Simulation summary

Q: What does DFT-PBEsol give for In substituting for B in CuBO2 in I-42d (1 in 10)?
A: The computed highest occupied to lowest unoccupied eigenvalue gap is 0.192 eV.

Q: What does hybrid DFT (HSE06) give for zinc substituting for magnesium (Zn(Mg)) in magnesium metasilicate ilmenite (1 of 8 replaced)?
A: The computed width of the largest electronic gap close to E_F is 7.651 eV and the computed highest occupied to lowest unoccupied eigenvalue gap is 7.651 eV.
Experiment gives undoped MgSiO3 (enstatite, Pbca) a band gap of 8.8 eV (300 K, normal-incidence specular reflectance).

Task: estimate the TASK result for selenium substituting for phosphorus (Se(P)) in CrPd5P (chromium palladium phosphide) in #123 (1 of 4 replaced).
Answer: D(E) averaged from about 0.4 eV below to about 0.4 eV above E_F 0.590 states/eV per atom, spin polarization around the Fermi energy 61.51 %, total magnetic moment per cell 15.66 μB and largest on-site spin moment 3.846 μB

Q: What does DFT (r2SCAN) give for silicon substituting for gallium (Si(Ga)) (site 3 of 3) in La2IrPt3Ga4 intermetallic in #21 (1 of 12 replaced)?
A: The cell length a is 6.024 angstrom, the length of lattice vector b is 6.040 angstrom, the cell length c is 10.52 angstrom, the doped-site bond distance d_avg, averaged over the 5 nearest neighbours is 2.418 angstrom and the atomic volume change ΔΩ/Ω_0 is -0.659 %.

Task: estimate the hybrid DFT (HSE06) result for a neutral vacancy on the selenium sublattice (V(Se)) (site 3 of 6) in Cd5 Hg3 Se6 Te2 in #1 (32-atom supercell).
Answer: computed width of the largest electronic gap close to E_F 1.240 eV and computed highest occupied to lowest unoccupied eigenvalue gap 1.240 eV

Task: estimate the HISS result for the (11-20) surface of Mg2CdHgTe4 (magnesium cadmium mercury telluride) in #156 (t_film = 4.6 Å).
Answer: E_vac − E_CBM 3.03 eV

Q: What does DFT (r2SCAN) give for the (010) surface of CuNbO3 in P-1 (18.0 Å film)?
A: The E_vac − E_CBM is 4.04 eV.

Task: estimate the vdW-DF3-opt1 result for the (100) surface of ZrCoBC in P4/nmm (6.7 Å film).
Answer: D(E) averaged from about 0.2 eV below to about 0.2 eV above E_F 0.556 states/eV per atom

Task: estimate the PBEsol+DMFT result for the (010) surface of NbFeP (niobium iron phosphide) in #62 (t_film = 3.6 Å).
Answer: computed energy band gap 0.00 eV

Q: What does DFT (r2SCAN) give for BaCaN4 in C2?
A: The D(E) averaged from about 0.4 eV below to about 0.4 eV above E_F is 0.473 states/eV per atom.

Task: estimate the DFT (r2SCAN) result for Ni substituting for Ag (next to 9 Ag and 3 Cu) in Ag2Cu5Al5 in P3m1 (1 in 8).
Answer: substitution energy E_sub 0.44 eV

Task: estimate the vdW-DF2 result for hafnium substituting for strontium (Hf(Sr)) (11-fold site) in Sr6PtBi2 intermetallic in #189 (1 of 18 replaced).
Answer: D(E) averaged from about 0.4 eV below to about 0.4 eV above E_F 0.634 states/eV per atom